Simulation summary

## SrCdSi (P6_3/mmc)
r²SCAN results
free-carrier plasma frequency: 0.79 eV
root mean square (RMS) electron velocity on the Fermi surface: 3.00 ×10⁵ m/s
figure of merit ρ0λ: 300 ×10⁻¹⁶ Ω m²
minimum plasma frequency: 0.51 eV
highest plasma frequency ωp in any direction: 0.90 eV
resistivity × MFP along the best axis: 262 ×10⁻¹⁶ Ω m²

## LaIrZn2Al (Imm2)
r²SCAN results
free-carrier plasma frequency: 4.83 eV
root mean square (RMS) electron velocity on the Fermi surface: 5.73 ×10⁵ m/s
figure of merit ρ0λ: 12.9 ×10⁻¹⁶ Ω m²
minimum plasma frequency: 3.29 eV
highest plasma frequency ωp in any direction: 5.81 eV
resistivity × MFP along the best axis: 9.55 ×10⁻¹⁶ Ω m²

## Ca2Ni3IrAs4 (P-4m2)
r²SCAN results
free-carrier plasma frequency: 3.76 eV
root mean square (RMS) electron velocity on the Fermi surface: 4.10 ×10⁵ m/s
figure of merit ρ0λ: 17.0 ×10⁻¹⁶ Ω m²
minimum plasma frequency: 3.33 eV
highest plasma frequency ωp in any direction: 3.96 eV
resistivity × MFP along the best axis: 15.3 ×10⁻¹⁶ Ω m²

## VPtB (Cmcm)
r²SCAN results
free-carrier plasma frequency: 5.06 eV
root mean square (RMS) electron velocity on the Fermi surface: 4.33 ×10⁵ m/s
figure of merit ρ0λ: 9.20 ×10⁻¹⁶ Ω m²
minimum plasma frequency: 2.95 eV
highest plasma frequency ωp in any direction: 6.24 eV
resistivity × MFP along the best axis: 6.47 ×10⁻¹⁶ Ω m²